| Compound | Space group | Case | Theory | Remark | Result |
|---|---|---|---|---|---|
| wurtzite AlN with Ga on 12.5% of the cation sites and Lu on 12.5% of the cation sites | - | stress-free, one quasi-random Al36Ga6Lu6N48 cell, single domain | DFT (LDA) | not checked against measurements | C11 337 GPa; C12 142 GPa; C13 124 GPa; C33 304 GPa; C44 97 GPa |
| CuAu-type MgIn | - | single-crystalline, specularity parameter p = 0, average over crystal orientations | PBEsol + a Boltzmann size-effect model | not checked against measurements; its bulk resistivity comes from a calculation that missed its lab check | electrical resistivity at T = 295 K for a square cross-section interconnect line with 5 nm width 21.1 μΩ cm; electrical resistivity at T = 295 K for a square cross-section interconnect line with 10 nm width 13.1 μΩ cm; electrical resistivity at T = 295 K for a square cross-section interconnect line with 20 nm width 9.00 μΩ cm; electrical resistivity at T = 295 K for a square cross-section interconnect line with 50 nm width 6.59 μΩ cm |
| gas-phase reaction BCl3 → BCl2 + Cl | - | - | a collision-limit estimate on PBE0-D3(BJ) with Lindemann falloff | not checked against measurements | log10 of the upper limit to the rate constant in s⁻¹ at 300 °C in 100 Pa of N2 -30.8 |
| wurtzite GaN | P63mc | Ga on N's site, charge -1, spin 1/2, about Cs symmetry, nucleus: Ga with 3 N at 1.93 to 1.96 Å and 1 Ga at 2.26 Å, 2.26 Å from the atom with the most spin | DFT-HSE06 | the isotropic part lacks core polarization | isotropic hyperfine parameter a(⁶⁹Ga) 693 MHz; b(⁶⁹Ga) (axial hf term, A∥ = a + 2b) 61.9 MHz |
| HfOsSi | No. 46 | structure optimized with r2SCAN, axes chosen so that b > a > c | r2SCAN + Boltzmann transport with a constant relaxation time | this method missed its lab check on Hall coefficients for a constant mean free path; so anisotropic that a polycrystal's value can lie far from the mean | weak-field ordinary Hall coefficient at 295 K with the magnetic field along the a axis 6.06 ×10⁻¹⁰ m³/C; ordinary low-field Hall coefficient R_H for B ∥ b at 295 K (negative for electrons) 6.20 ×10⁻¹⁰ m³/C; low-field ordinary Hall coefficient R_H at 295 K for B ∥ c -1.56 ×10⁻¹⁰ m³/C; direction-averaged initial slope dρ_H/dB of the ordinary Hall resistivity at 295 K (negative if electron-like) 3.57 ×10⁻¹⁰ m³/C |
| gaseous ZrCl4(NH3)⁺ | - | doublet, cation of: amminetetrachlorozirconium | ωB97X-D3(BJ) | - | maximum Hirshfeld N_α − N_β on one Cl atom 0.52; Hirshfeld spin population of the ammine ligand 0.00 |
| diamond-cubic Ge | Fd-3m | interstitial Ge, at the measured lattice, charge 0 | DFT-r2SCAN | such values missed their lab check; one k-point can split like atoms by about 0.3 eV | initial-state chemical shift of the Ge 2p binding energy with respect to the defect-free host, averaged over 2 atoms located 6.4 Å from the center of the defect -0.15 eV |
| a-InGaZnO4 (cooling rate 270 K/ps) | - | Ga atom (bonded to 5 O; to 4 O without the defect; 3.25 Å from the defect) at an O vacancy (charge 0; the missing O was bonded to 1 Ga and 2 Zn; nearest metals Ga at 1.5 Å, Zn at 1.7 Å, Zn at 1.9 Å, Ga at 2.7 Å and Ga at 2.7 Å) | LAK on r2SCAN geometries | such values missed their lab check; a learned potential made the glass; includes a lasting rearrangement of the glass | ⁷¹Ga quadrupole coupling C_Q (eQV_zz/h) -17.3 MHz |
| Si–O bond cleavage in Si(OH)2F-OSi(OH)3 (a cluster model of SiO2) by OH⁻ in aqueous solution | - | microsolvated by 3 extra waters, 1 mol/L etchant, associative route | DLPNO-CCSD(T)/CBS//B3LYP-D4 plus ωB97M-V/SMD solvation | this method missed its lab check; the change with temperature is unreliable | log₁₀(k_TST/s⁻¹) per bond (80 °C, [etchant] = 1 M) 6.2 |
| ZrSi2 | Cmcm | 0.2 at.% excess Si | RPBE + dilute-defect thermodynamics | the same calculation in r2SCAN missed its lab check on diffusion in compounds; a lower path may exist | Q_eff ∥ b (300 °C, Si antisite-vacancy pair, formation + migration) 4.80 eV; Q_eff ∥ b (300 °C, Zr antisite-vacancy pair, formation + migration) 8.35 eV; effective activation energy for diffusion via Zr interstitials along the b axis at 300 °C (formation + migration) 10.82 eV |
| PtIn2 | Fm-3m | - | r2SCAN + SOC + Boltzmann transport | the same calculation in r2SCAN missed its lab check | phonon-limited electron mean free path at 295 K, calculated as ρλ divided by the phonon-limited resistivity 15.6 nm; current-weighted electron mean free path at 295 K 16.3 nm |
| reaction [GeCl5(H2O)]⁻ + Cl⁻ ⇌ [GeCl6]²⁻ + H2O in aqueous solution | - | - | LC-ωPBE-D3(BJ)/SMD//B3LYP-D4 with no outer waters | the same calculation in ωB97M-V/SMD missed its lab check; the method's mean absolute error on like measurements is 8.8 log units | binding constant expressed as log10 K at 25 °C 1.9 |
| amorphous WO3 with an OH density of 4.1 nm⁻², as a model of native W oxide | - | reaction Hf(NMe2)4 → HfC8H24N4(H2)* (in which the surface's O-H bond parts, with what it took from the surface in brackets; Hf(NMe2)4 = tetrakis(dimethylamido)hafnium) at a full inhibitor layer of (dimethylamino)trimethylsilane (bound by SiMe3(NMe2) + H* → SiC3H9* + C2H7N; 2.7 per nm²), A = 1.46 nm² per cell | r2SCAN+rVV10 | not checked against measurements; a higher saddle may lie on the way; from a constrained structure, not a true saddle; one patch of a glass that a learned potential made | energy of the transition state with respect to the separated reactants 2.04 eV; activation energy from the adsorbed state 2.71 eV |
| SiCl2(SH)⁺ + Cl + 2e⁻ channel in electron ionization of gaseous SiCl3(SH) | - | - | CCSD(T)//ωB97X-D3(BJ) | not checked against measurements | thermochemical reaction threshold ΔE(0 K) 12.00 eV |
| polar orthorhombic (Pca2_1) ZrO2, La on 3.12% of cation sites, Ga on 3.12% of cation sites, compensating O vacancies on 1.56% of O sites | - | no applied stress, one SQS realization with cell contents Zr30LaGaO63 | DFT-r2SCAN | not checked against measurements | average high-frequency dielectric constant ε_∞ 5.01 |
| clean (10-10)-oriented AlN surface | - | C atom (in C4H12NSi; bonded to 3 H and N; one of 2 alike) of reacted SiMe3(NMe2) (split into C4H12NSi (on Al and N) and CH3 (on Al)), coverage 1.08 × 10¹⁴ cm⁻² | r2SCAN+rVV10 | other products may be lower | interatomic distance between bonded C and H atoms 1.09 Å; interatomic distance between bonded C and N atoms 1.49 Å; vertical position with respect to the top non-H surface atom prior to adsorption 2.5 Å |
| dissociation of adsorbed Al(CH3)2Cl2 into Al(CH3)2Cl* and Cl* on Al-terminated Al3Ta(110) | - | - | rev-vdW-DF2 | this method missed its lab check; an earlier saddle may be higher | intrinsic activation energy of the surface step, from the adsorbed reactant 0.59 eV |
| the gas-phase dissociative electron attachment e⁻ + NHCl2 → NHCl⁻ + Cl | - | - | CCSD(T)//ωB97X-D3(BJ) | not checked against measurements | thermochemical reaction threshold ΔE(0 K) 0.71 eV |
| H-covered Ge(001)-2×1 | - | neutral As atom on Ge's site, 1.28 nm² cell | rev-vdW-DF2//r2SCAN+rVV10 | r2SCAN+rVV10 missed its lab check | layer-9-to-layer-6 segregation energy, negative values favour segregation -0.01 eV; segregation energy from the ninth atomic layer to the top atomic layer, with that site's H gone to the gas as ½ H2 (negative if favourable) -0.84 eV |
| monoclinic (P21/c) HfO2 with Tm on 12.5% of the cation sites and compensating vacancies on 3.12% of the O sites | - | stress-free, one quasi-random Hf28Tm4O62 cell | r2SCAN+rVV10 | - | mean static dielectric constant at fixed strain 16.9; lowest principal low-frequency permittivity at constant strain, electronic plus ionic 14.7; intermediate principal static dielectric constant at constant strain 17.3; highest principal static k value at fixed strain 18.8 |
| adsorbate-free GaAs(110) | - | neutral Si atom on Ga's site, A = 1.35 nm² per surface cell | r2SCAN+rVV10 | this method missed its lab check; may include the trapping of the dopant's carrier | segregation energy from the 6th layer to the outermost layer, negative when segregation is favoured -0.81 eV; E_seg(6→2), negative = favourable -0.47 eV; E_seg(6→3), negative = favourable -0.31 eV; segregation energy from the sixth to the fourth atomic layer, negative if favourable -0.21 eV |
| niobium adatom on the aluminum-terminated (110) face of D022-type Al3Nb | - | bulk-terminated, minimum-surface-energy termination | RPBE + transition-state theory with r2SCAN vibrations | the same calculation in r2SCAN missed its lab check on pure metals' adatoms; its lowest form is Nb on Al's site plus Al adatom; uses lower magnetic states in which it wasn't relaxed | log₁₀(D_∥ / cm² s⁻¹) of the defect at 300 °C, parallel to [-110] -11.9; common logarithm of the surface mass-transport product δD (cm³/s) for diffusion along [-110] in stoichiometric material at 100 °C -49.2; common logarithm of the surface mass-transport product δD (cm³/s) for diffusion along [-110] in stoichiometric material at 300 °C -35.3; common logarithm of the surface mass-transport product δD (cm³/s) for diffusion along [-110] in stoichiometric material at 400 °C -31.4 |
| splitting of Ir(CH2CHCH2)(CO)* into co-products Ir(CO)* and CH2CHCH2* on the (111) face of iridium | - | - | r2SCAN+rVV10//rev-vdW-DF2 | this method puts whole depositions too far uphill | ΔE_rxn (species adsorbed separately) 0.27 eV |
| gaseous GeCl2(OCH2CF3) | - | name: dichloro(2,2,2-trifluoroethoxo)germanium | ωB97M-V//ωB97X-D3(BJ) | not checked against measurements | adiabatic IP (cation undergoes rearrangement) 7.94 eV |